Within r2SCAN+rVV10, Bi₃S₆Sc (R3̄) is found to have a magnetic moment of 0.00 μB/atom.